AlMe2(OiPr) adsorbed on W(110), with half a layer of O in threefold hollows (2×1), associative (non-dissociative) adsorption at 0.88 nm⁻² by r2SCAN+rVV10 (remark: at best metastable, as a reacted form is lower in r2SCAN+rVV10) → closest bonding distance of adsorbate O to surface W 2.11 Å, closest bonding distance of adsorbate Al to surface O 1.85 Å, largest change in aluminum-oxygen bond length on adsorption 0.174 Å, largest change in carbon-oxygen bond length on adsorption 0.040 Å, largest change in aluminum-carbon bond length on adsorption 0.015 Å